Simulation summary

CaY2As2 (space group P4/mbm), (100) slab, t_film = 11.6 Å by DFT-PBEsol => near-Fermi-level density of states (DOS, window half-width ≈ 0.2 eV) 0.554 states/eV per atom
BaRu2As2, (101)-cut slab, thickness t ≈ 8 Å (ordered-cell indices), P substitution at the outermost As sites by DFT (r2SCAN) => near-Fermi-level density of states (DOS, window half-width ≈ 0.2 eV) 0.762 states/eV per atom
Pd2Au2Ag3 (space group C2/m), (001) slab, t_film = 12.5 Å by hybrid DFT (HSE06) => near-Fermi-level density of states (DOS, window half-width ≈ 0.2 eV) 0.212 states/eV per atom
Hf2ZnC (space group Cmcm), (001) slab, t_film = 4.5 Å by vdW-DF3-opt1 => near-Fermi-level density of states (DOS, window half-width ≈ 0.2 eV) 0.680 states/eV per atom
ZrNi5B2 (space group Immm) by r2SCAN+rVV10 => near-Fermi-level density of states (DOS, window half-width ≈ 0.2 eV) 0.411 states/eV per atom
CaZnGe (space group P63/mmc) by r2SCAN+SOC => near-Fermi-level density of states (DOS, window half-width ≈ 0.2 eV) 0.193 states/eV per atom
ZrPdIn2 (space group Cmcm), (001) slab, t_film = 3.5 Å by optB88-vdW => near-Fermi-level density of states (DOS, window half-width ≈ 0.2 eV) 1.649 states/eV per atom
Ti2InN MAX phase by r2SCAN+SOC => near-Fermi-level density of states (DOS, window half-width ≈ 0.2 eV) 0.535 states/eV per atom
IrRhCo2 (space group I-4m2), (100) slab, t_film = 7.2 Å by rev-vdW-DF2 => near-Fermi-level density of states (DOS, window half-width ≈ 0.2 eV) 1.700 states/eV per atom, spin polarization P close to the Fermi level -24.43 %, max. atomic spin moment m_s 1.756 μB
Mn2GaGe (space group I4mm) by DFT (r2SCAN) => near-Fermi-level density of states (DOS, window half-width ≈ 0.2 eV) 0.510 states/eV per atom, mean Fermi speed 5.404 10⁵ m/s, spin polarization P close to the Fermi level -11.08 %, max. atomic spin moment m_s 3.599 μB
Th2Ge (space group I4/mcm) by N12 => near-Fermi-level density of states (DOS, window half-width ≈ 0.2 eV) 0.750 states/eV per atom
RbO2F2 (space group C2/m) by DFT-PBEsol => near-Fermi-level density of states (DOS, window half-width ≈ 0.2 eV) 0.858 states/eV per atom
Au5Zn4Al (space group P4/mmm) by DFT (r2SCAN) => near-Fermi-level density of states (DOS, window half-width ≈ 0.2 eV) 0.232 states/eV per atom
Ca4PdIn (space group C2/c), (001) slab, t_film = 8.4 Å by SOGGA => near-Fermi-level density of states (DOS, window half-width ≈ 0.2 eV) 0.699 states/eV per atom
TaRh2 (space group Cmcm) by HISS => near-Fermi-level density of states (DOS, window half-width ≈ 0.2 eV) 0.427 states/eV per atom
L12 CrPt3, (111) slab, t_film = 4.5 Å by hybrid DFT (HSE06) => near-Fermi-level density of states (DOS, window half-width ≈ 0.2 eV) 0.562 states/eV per atom, spin polarization P close to the Fermi level 34.01 %, max. atomic spin moment m_s 3.541 μB
Ni3Cu (space group C2/m), (010) slab, t_film = 6.2 Å by DFT-PBEsol => near-Fermi-level density of states (DOS, window half-width ≈ 0.2 eV) 1.556 states/eV per atom, spin polarization P close to the Fermi level -69.50 %, max. atomic spin moment m_s 0.699 μB
Ca3Mg2In2, (001)-cut slab, thickness t ≈ 10 Å (ordered-cell indices), Li substitution at the outermost Ca sites by DFT (LDA) => near-Fermi-level density of states (DOS, window half-width ≈ 0.2 eV) 0.673 states/eV per atom
WRh3 (space group Pmmn) by DFT-PBEsol => near-Fermi-level density of states (DOS, window half-width ≈ 0.2 eV) 0.820 states/eV per atom
Co2PtSi2 (space group P4/mbm), (100) surface, 6.6 Å film by DFT-PBEsol => near-Fermi-level density of states (DOS, window half-width ≈ 0.2 eV) 0.728 states/eV per atom, spin polarization P close to the Fermi level -4.80 %, max. atomic spin moment m_s 0.664 μB
Rh2Co, (0001)-cut slab, thickness ≈ 13 Å, indexed as {111} in the underlying cubic cell, Ir substituted for the outermost Rh by HSE12s => near-Fermi-level density of states (DOS, window half-width ≈ 0.2 eV) 0.517 states/eV per atom, spin polarization P close to the Fermi level -51.63 %, max. atomic spin moment m_s 2.434 μB
SrCuGa2Al (space group I-4m2), (100) slab, t_film = 8.4 Å by DFT (r2SCAN) => near-Fermi-level density of states (DOS, window half-width ≈ 0.2 eV) 0.485 states/eV per atom
FeRh4Si2 (space group R-3m), (0001) slab, t_film = 6.6 Å by DFT-PBEsol => near-Fermi-level density of states (DOS, window half-width ≈ 0.2 eV) 0.820 states/eV per atom, spin polarization P close to the Fermi level -29.22 %, max. atomic spin moment m_s 3.052 μB
La3Pt2Si4 (space group C2/m), (110) surface, 7.8 Å film by DFT (r2SCAN) => near-Fermi-level density of states (DOS, window half-width ≈ 0.2 eV) 0.578 states/eV per atom